At the RPBE//rev-vdW-DF2 level, the dissociation of adsorbed BHF into adsorbed BH and F on Pt(111) (remark: not checked against measurements) shows a surface reaction energy ΔE, each adsorbate in its own cell of 1.06 eV. According to HSE06-D3(BJ)//r²SCAN+rVV10, the reaction OH* + H* → O* + H2(g) (elimination from an adsorbed fragment; the group's H leaves with the other site's H, and its O atom bonds to that site) at two bonded surface atoms (Al-OH and N-H) on (10-10) face of AlN, otherwise bare (periodic cell with a 1.23 nm² cross section) (remark: not checked against measurements) has a reaction energy to the separated products of 4.70 eV, a surface reaction energy before desorption of the gaseous product of 4.38 eV and an energy required to desorb the gaseous product of 0.32 eV. At the r²SCAN on r²SCAN+rVV10 geometries level, the reaction Al-O + H2S → Al-SH + H-O of one molecule with one Al-O bond in non-crystalline LaAlO₃ (attack at Al with 4 O nearest neighbors, breaking a typical 1.76 Å bond to O, which has 2 Al and 1 La neighbors and bond angles of 120° and 134° with that bond) (remark: the same calculation in r2SCAN+rVV10 missed its lab check on reaction energies; a learned potential made the glass; other bonds change too; the search is unsure in glasses with a metal; the molecule falls apart with no barrier; the attacked bond doesn't fully break) shows an E(product) − E(empty glass) − E(free molecule) of 2.50 eV. According to rev-vdW-DF2, the step from cyclo[CCCH₂CH₂CH(O)CCH₂CH]* and O* (initial state) to cyclo[CCCH₂CH₂CH(O)CCHCH]* and OH* (final state) on the Ir(100) facet (remark: not checked against measurements) has a surface reaction energy ΔE, each adsorbate in its own cell of -0.16 eV. According to r²SCAN+rVV10, the reaction Si-H + HBr → Si-Br + H2 of one molecule with one Si-H bond in Si-rich a-SiN:H with 13 at.% H (Si₅₂N₅₆H₁₆ model) (representative 1.48 Å bond, attacked Si with 1 H, 2 N and 1 Si neighbours, leaving H with 1 Si neighbours) (remark: this method missed its lab check on reaction energies; the glass is a bond-switching model) has an E(reacted glass) + E(gas-phase by-product) − E(pristine glass) − E(gas-phase reactant) of -0.12 eV. According to optB88-vdW//rev-vdW-DF2, the splitting of surface-bound Mo(NH₃)(CO)₅ into surface-bound Mo(NH₂)(CO)₅ and one hydrogen adatom on the (001) face of beta-Mo₂N terminated by molybdenum and nitrogen (remark: this method puts whole depositions too far uphill) has a surface reaction energy ΔE, each adsorbate in its own cell of 0.18 eV. At the optB88-vdW//rev-vdW-DF2 level, the reaction Hf(N(CH3)2)2(NH2)(Cp)* → Hf(N(CH3)2)(NH2)(Cp)* + N(CH3)2* on Hf/N-terminated HfN(100) (remark: this method puts whole depositions too far uphill) shows a surface reaction energy ΔE, each adsorbate in its own cell of -0.19 eV. According to r²SCAN+rVV10//rev-vdW-DF2, the reaction Si2Cl6* → SiCl2SiCl3* + Cl* on Si-terminated C54-TiSi2(111) precovered with 8.8 Si per nm² (1.36 nm² cell) (remark: not checked against measurements) has a surface reaction energy ΔE, each adsorbate in its own cell of -0.72 eV.